We ran RPBE//r²SCAN+rVV10 on the reaction Hf(MeCp)2Me2 → C14H19Hf* + H* (by C-H scission, on the surface's metal atoms; Hf(MeCp)2Me2 = dimethylbis(methylcyclopentadienyl)hafnium) on pristine (100) surface of TiN (1.78 nm² supercell) (remark: not checked against measurements; other bonds change too) and found that its reaction energy (from the separated reactants to the adsorbed products, with the surface annealed) is 1.22 eV.

We ran rev-vdW-DF2//r²SCAN+rVV10 on the reaction [C2H3O2]* + Ru(chd)(CO)3 → [C2H3O2]Ru(chd)(CO)2* + CO (Ru(chd)(CO)3 = tricarbonyl(1,3-cyclohexadiene)ruthenium) at a full inhibitor layer of acetic acid (bound by AcOH → C2H3O2* + ½ H2; 6.7 per nm²), less one molecule per cell, on bare (111) face of copper (1.48 nm² supercell) (remark: not checked against measurements) and found that its reaction energy (from the separated reactants to the adsorbed products) is 1.12 eV and its reaction energy (from the separated reactants to the separated products) is 1.14 eV.

When the reaction O-H* + AlH3(NMe3) → O-AlH2(NMe3)* + H2 (AlH3(NMe3) = trihydrido(trimethylamine)aluminium) on non-crystalline SiO2 with 4.1 surface OH groups per square nanometer (1.45 nm² supercell) is calculated with ωB97M-V//r²SCAN+rVV10 (remark: not checked against measurements; one patch of a glass that a learned potential made; the slab has a lower form), the reaction energy (from the separated reactants to the adsorbed products) is -2.30 eV, the reaction energy (from the separated reactants to the separated products) is -2.21 eV and the desorption energy of the gaseous product is 0.08 eV.

We ran r²SCAN+rVV10 on the reaction Ru(tmm)(CO)3 → RuC7H6O3* (in which the surface's O-H bond parts; Ru(tmm)(CO)3 = tricarbonyl(trimethylenemethane)ruthenium) at a full inhibitor layer of butanethiol (bound by BuSH + OH* → C4H9S* + H2O; 5.8 per nm²), less one molecule per cell, on (0001) facet of hexagonal La2O3 bearing 10.0 hydroxyl (OH) groups per square nanometer (1.20 nm² supercell) (remark: not checked against measurements; other bonds change too; the slab has a lower form; the surface has many forms, and lower ones may exist) and found that its reaction energy (from the separated reactants to the adsorbed products) is 1.44 eV.